{"formula": "CuRh2Mo", "sg": "No. 139", "xc": "DFT (r2SCAN)", "real part of the dielectric function at 633 nm": 7.4, "absorptive part ε2 of the complex permittivity for 633 nm light": 36}
{"formula": "Al2PdCr", "sg": "No. 123", "xc": "DFT (r2SCAN)", "wavelength of the reflectance dip [nm]": 530, "dip reflectance [%]": 44}
{"formula": "Ga4Y2Sr6O15", "sg": "No. 5", "xc": "DFT (r2SCAN)", "main component Vzz of the EFG tensor at Y [×10²¹ V/m²]": -5.49, "Y-site field-gradient asymmetry parameter": 0.24}
{"formula": "Np2ScNaO8", "sg": "No. 65", "xc": "r2SCAN shifted to the HSE06 gap", "static index of refraction (electronic only)": 2.14, "electronic contribution to the dielectric constant": 4.57, "589 nm refractive index": 2.21, "birefringence Δn at long wavelengths": 0.329, "589 nm birefringence": 0.378, "V-number": 21}
{"formula": "Au2PtSr3", "sg": "No. 65", "xc": "DFT (r2SCAN)", "ρλ along the worst axis [×10⁻¹⁶ Ω m²]": 15.4}
{"formula": "ScKCs2Sb2", "sg": "No. 72", "xc": "hybrid DFT (HSE06)", "calculated smallest direct gap [eV]": 1.80, "calculated Eg (with SOC) [eV]": 1.76, "calculated smallest direct gap including spin–orbit coupling (SOC) [eV]": 1.77}
{"formula": "BeKPO4", "sg": "No. 33", "xc": "DFT (r2SCAN)", "bulk modulus B [GPa]": 62}
{"formula": "UCaNa2Se4", "sg": "No. 10", "xc": "r2SCAN+rVV10", "density of states effective mass for electrons [m0]": 3.1, "electron effective density of states (Nc) at 300 K [per cm³]": 1.4e+20, "E(next same-spin CB) − E(lowest CB) [eV]": 0.23, "hole effective mass [m0]": 2.0, "density-of-states mass md* for holes [m0]": 3.3, "effective density of states at the valence band edge at 300 K [per cm³]": 1.5e+20}